Formula & Space group & Method & Result \\
\hline
tetragonal Co$_2$GaGe (cobalt gallium germanide) & P4/mmm, no. 123 & r²SCAN & Co–Ge nearest-neighbor distance 2.46 Å; Co–Ga nearest-neighbor distance 2.52 Å \\
orthorhombic SrAgAl$_4$ intermetallic & Cmcm, no. 63 & r²SCAN & Ag–Al nearest-neighbor distance 2.55 Å; d$_{NN}$(Al–Al) 2.68 Å; Sr–Al nearest-neighbor distance 3.07 Å \\
triclinic HfZr$_3$Nb intermetallic & P$\bar{1}$, no. 2 & r²SCAN & d$_{NN}$(Nb–Nb) 2.69 Å; Zr–Nb nearest-neighbor distance 2.92 Å; d$_{NN}$(Hf–Hf) 3.00 Å; d$_{NN}$(Zr–Zr) 3.00 Å \\
cubic MgZnSi (magnesium zinc silicide) & F$\bar{4}$3m, no. 216 & r²SCAN & Mg–Si nearest-neighbor distance 2.62 Å; Zn–Si nearest-neighbor distance 2.62 Å \\
rhombohedral Cs$_2$B$_{12}$Cl$_{12}$ & R$\bar{3}$, no. 148 & r²SCAN & d$_{NN}$(B–B) 1.78 Å; B–Cl nearest-neighbor distance 1.79 Å; Cs–Cl nearest-neighbor distance 3.62 Å \\
hexagonal NiPt$_3$ intermetallic & P$\bar{6}$m2, no. 187 & r²SCAN & Ni–Pt nearest-neighbor distance 2.58 Å; d$_{NN}$(Pt–Pt) 2.74 Å \\
triclinic CaNi$_2$O$_4$ (calcium nickel oxide) & P$\bar{1}$, no. 2 & r2SCAN+U & Ni–O nearest-neighbor distance 1.86 Å; Ca–O nearest-neighbor distance 2.31 Å \\
tetragonal MnCo$_2$Ga$_4$ intermetallic & P4/mmm, no. 123 & r²SCAN & Co–Ga nearest-neighbor distance 2.43 Å; Mn–Ga nearest-neighbor distance 2.57 Å \\
tetragonal Mg$_5$Au$_4$Al$_4$ intermetallic & I4/m, no. 87 & r²SCAN & Au–Al nearest-neighbor distance 2.61 Å; Mg–Au nearest-neighbor distance 2.73 Å \\
rhombohedral Ba$_2$SrB$_6$O$_{12}$ & R$\bar{3}$c, no. 167 & r²SCAN & B–O nearest-neighbor distance 1.32 Å; Sr–O nearest-neighbor distance 2.51 Å; Ba–O nearest-neighbor distance 2.78 Å \\
tetragonal AuZn$_8$ intermetallic & I4/mmm, no. 139 & r²SCAN & d$_{NN}$(Zn–Zn) 2.68 Å; Au–Zn nearest-neighbor distance 2.76 Å \\
tetragonal IrPtZn$_2$ intermetallic & P4/mmm, no. 123 & r²SCAN & Ir–Zn nearest-neighbor distance 2.59 Å; Pt–Zn nearest-neighbor distance 2.64 Å \\
tetragonal AgUF$_6$ (silver uranium fluoride) & P4$_2$/mcm, no. 132 & r2SCAN+U & U–F nearest-neighbor distance 2.08 Å; Ag–F nearest-neighbor distance 2.37 Å \\
tetragonal Fe$_4$Co$_3$Ir intermetallic & P4/mmm, no. 123 & r²SCAN & Fe–Co nearest-neighbor distance 2.47 Å; Fe–Ir nearest-neighbor distance 2.53 Å \\
TlCaVS4 & P21/m & r2SCAN+rVV10 & V–S nearest-neighbor distance 2.13 Å; Ca–S nearest-neighbor distance 2.85 Å; Tl–S nearest-neighbor distance 3.19 Å \\
Ni7Ga3 & C2/m & r²SCAN & Ni–Ga nearest-neighbor distance 2.40 Å; d$_{NN}$(Ni–Ni) 2.50 Å \\
cubic Sc$_4$NiAl intermetallic & F$\bar{4}$3m, no. 216 & r²SCAN & Sc–Ni nearest-neighbor distance 2.60 Å; d$_{NN}$(Al–Al) 2.83 Å; Sc–Al nearest-neighbor distance 3.00 Å \\
orthorhombic Ta$_2$Co$_3$Ni$_3$ intermetallic & Pmmm, no. 47 & r²SCAN & Ta–Co nearest-neighbor distance 2.52 Å; Co–Ni nearest-neighbor distance 2.53 Å; d$_{NN}$(Ni–Ni) 2.54 Å \\
Ni2Ge3 & Pnma & r²SCAN & Ni–Ge nearest-neighbor distance 2.36 Å \\
triclinic CuFe$_2$V$_3$O$_{12}$ (copper iron vanadium oxide) & P$\bar{1}$, no. 2 & r2SCAN+U & V–O nearest-neighbor distance 1.58 Å; Cu–O nearest-neighbor distance 1.79 Å; Fe–O nearest-neighbor distance 1.88 Å \\
trigonal Zr$_6$O (zirconium oxide) & P$\bar{3}$1m, no. 162 & r²SCAN & Zr–O nearest-neighbor distance 2.28 Å \\
PtC10N2H8Cl4 & P-1 & r2SCAN+rVV10 & H–C nearest-neighbor distance 1.08 Å; N–C nearest-neighbor distance 1.34 Å; d$_{NN}$(C–C) 1.38 Å; C–Cl nearest-neighbor distance 1.72 Å; N–Pt nearest-neighbor distance 2.01 Å; Pt–Cl nearest-neighbor distance 2.31 Å \\
cubic Sr$_2$Ge (strontium germanide) & Fm$\bar{3}$m, no. 225 & r²SCAN & Sr–Ge nearest-neighbor distance 3.31 Å \\
monoclinic CaY$_2$F$_8$ (calcium yttrium fluoride) & Cm, no. 8 & r²SCAN & Y–F nearest-neighbor distance 2.25 Å; Ca–F nearest-neighbor distance 2.35 Å \\
tetragonal Y$_8$Ge$_5$As & I$\bar{4}$, no. 82 & r²SCAN & Y–Ge nearest-neighbor distance 2.88 Å; Y–As nearest-neighbor distance 2.89 Å \\
rhombohedral Na$_4$Y$_3$ScS$_8$ (sodium yttrium scandium sulfide) & R$\bar{3}$m, no. 166 & r²SCAN & Sc–S nearest-neighbor distance 2.64 Å; Y–S nearest-neighbor distance 2.73 Å; Na–S nearest-neighbor distance 2.88 Å \\
monoclinic RbCoRhCl$_6$ (rubidium cobalt rhodium chloride) & C2, no. 5 & r2SCAN+U+rVV10 & Rh–Cl nearest-neighbor distance 2.35 Å; Co–Cl nearest-neighbor distance 2.44 Å; Rb–Cl nearest-neighbor distance 3.22 Å \\
CaMgPt2Si2 & P-3m1 & r²SCAN & Pt–Si nearest-neighbor distance 2.43 Å; Mg–Pt nearest-neighbor distance 2.79 Å; Ca–Si nearest-neighbor distance 3.22 Å \\
cubic SrCa$_3$F$_8$ (strontium calcium fluoride) & Pm$\bar{3}$m, no. 221 & r²SCAN & Ca–F nearest-neighbor distance 2.38 Å; Sr–F nearest-neighbor distance 2.45 Å \\
monoclinic K$_2$Zn$_3$Cl$_8$ (potassium zinc chloride) & C2/m, no. 12 & r2SCAN+rVV10 & Zn–Cl nearest-neighbor distance 2.22 Å; K–Cl nearest-neighbor distance 3.08 Å \\
monoclinic Cs$_2$Sr$_2$NpO$_6$ (cesium strontium neptunium oxide) & C2/m, no. 12 & r2SCAN+U & Np–O nearest-neighbor distance 2.09 Å; Sr–O nearest-neighbor distance 2.51 Å; Cs–O nearest-neighbor distance 3.03 Å \\
orthorhombic CaAuInGa intermetallic & Amm2, no. 38 & r²SCAN & Au–Ga nearest-neighbor distance 2.72 Å; Au–In nearest-neighbor distance 2.82 Å; Ca–Au nearest-neighbor distance 2.97 Å \\